Simulation summary

r²SCAN run on iron digermanide (space group No. 140), substitutional Mn on the Fe site (Mn_{Fe}), 1/8 substitution finished: lattice constant a = 5.934 Å, lattice constant c = 4.925 Å, mean distance from the doped site to its 10 nearest neighbours = 2.551 Å, change in volume per atom = 0.692 %